Ti3S3Se2Te [P3m1] by rev-vdW-DF2 -> enthalpy of formation -1.10 eV/atom